Computed values

Crystal & Case & Method & Remark & E_ads (negative for stable adsorption) [eV] \\
\hline
dicobalt hexacarbonyl tert-butylacetylene adsorbed on amorphous SiO2 with 4.1 Si-CH3 per nm² & coverage 0.69 per nm², intact & r2SCAN+rVV10 & not checked against measurements; one small patch, and a learned potential made the glass & -0.72 \\
HCl on the chlorinated (-111) surface of monoclinic HfO2, carrying 2.3 terminal and 6.9 bridging Cl per nm² & coverage 0.76 per nm², intact & r2SCAN+rVV10 & not checked against measurements & -0.28 \\